Computed values

At the r2SCAN meta-GGA level, a freestanding 1.41-nm-thick (100)-oriented thin film of Mo3Si in Pm-3n (11 atomic layers, both faces Mo/Si-terminated, 300 K, current along the more conductive in-plane <100> axis) (remark: not checked against measurements) shows a ballistic conductance per unit width at E − E_F = -0.2 eV of 11.3 G₀/nm, a ballistic conductance per unit width at E − E_F = -0.1 eV of 12.9 G₀/nm, a ballistic conductance per unit width at E − E_F = +0.1 eV of 13.1 G₀/nm and a ballistic conductance per unit width at E − E_F = +0.2 eV of 13.1 G₀/nm.
At the HSE06 hybrid DFT level, C on O's site next to Ta on Hf's site in monoclinic HfO2 in P21/c (charge -2, spin 1/2, on the O site with 4 Hf at a mean 2.20 Å, about C1 symmetry, nucleus: C with 1 Ta at 2.03 Å and 3 Hf at 2.14 to 2.19 Å, part of the defect, 2.03 Å from the atom with the most spin) shows a ¹³C Fermi contact term a of -13.5 MHz, a dipolar ¹³C hyperfine coupling constant T (A∥ = a_iso + 2T) of 2.79 MHz, a ∫(ρ↑ − ρ↓) dV over the atom's Voronoi cell of 0.013 electrons, a N_s↑ − N_s↓ in the atom's PAW sphere of -0.002 electrons and a p-projected spin magnetization within the atom's PAW sphere of -0.009 electrons.